First-principles data

[transition-state theory on HSE06-D3(BJ)//r2SCAN+rVV10 with a ωB97M-V cluster correction] otherwise H-covered Si(110), reaction Ge2H6(g) → GeH3* + GeH3* (dissociative adsorption) at two bonded surface atoms (bare Si and bare Si), 1.25 nm² cell (remark: r2SCAN+rVV10 missed its lab check on barriers): log10(k/s⁻¹) from the adsorbed state at 800 °C = 10.0, log10(k/s⁻¹) from the adsorbed state at 1000 °C = 10.5
[transition-state theory on ωB97M-V//r2SCAN+rVV10] SiO2(101) surface (α-cristobalite) bearing 4.9 OH/nm² as single silanols, reaction O-Hf(OEt)3* → O-Hf(OH)(OEt)2* + CH2=CH2 (alkene elimination; following O-H* + Hf(OEt)4 → O-Hf(OEt)3* + EtOH; the grafted Hf is bonded to one O and one OH of the surface), 1.63 nm² cell (remark: not checked against measurements): log10 k (s⁻¹) for barrier crossing starting from an intermediate, 100 °C = -18.2, log10 k (s⁻¹) for barrier crossing starting from an intermediate, 200 °C = -11.7, log10 k (s⁻¹) for barrier crossing starting from an intermediate, 300 °C = -7.4, log10 k (s⁻¹) for barrier crossing starting from an intermediate, 400 °C = -4.3
[transition-state theory on HSE06-D3(BJ)//r2SCAN+rVV10 with a CCSD(T) cluster correction] hydrogen-covered Si(001)-(2×1) surface, apart from the reaction site, with one germanium atom in the nearest equivalent top-layer site that has no bond to the reaction site, reaction Cl* + H* → HCl(g) (recombinative desorption) at neighbouring atoms of two dimers in one row (Si-Cl and Si-H), 2.36 nm² cell (remark: r2SCAN+rVV10 missed its lab check on barriers; a lower path may exist; the saddle may be that of another motion): base-10 logarithm of the barrier-crossing rate constant in s⁻¹ at 400 °C = -9.5, base-10 logarithm of the barrier-crossing rate constant in s⁻¹ at 600 °C = -3.9, base-10 logarithm of the barrier-crossing rate constant in s⁻¹ at 800 °C = -0.4, base-10 logarithm of the barrier-crossing rate constant in s⁻¹ at 1000 °C = 2.0